- Li₄IrO₄ [I4/m]: PBEsol (remark: not the ground state) formation energy -1.54 eV per atom